DFT results

CuAu-ordered GaInP2 in P-4m2, no. 115, ε_biax = +2.4% in the (001) plane, all other strains zero
functional: PET-OMat-S (machine-learned potential)
strain energy Es: 11.80 meV/atom
⟨σ∥⟩ (tension positive): 3.151 GPa

VReS2Te2 in P-6m2, no. 187
functional: PBE+D3(BJ)
unit cell dimension a: 3.261 Å
lattice parameter c: 12.24 Å
theoretical density: 8.198 g/cm^3
mean nearest-neighbour distance: 2.536 Å
shortest V–neighbor distance in the first coordination shell: 2.364 Å
longest V bond length in the first coordination shell: 2.364 Å

InSb (indium(III) antimonide) in Immm, no. 71
functional: GGA-PBE
formation energy: 0.0 eV/atom
measured: InSb (F-43m): formation enthalpy -7.44 kcal/mol (298 K)

Lu2NiSi3 in P-6m2, no. 187
functional: PET-OMat-S (machine-learned potential)
remark: without LO-TO splitting
highest phonon wavenumber at q = 0 (without LO–TO splitting): 448 cm^-1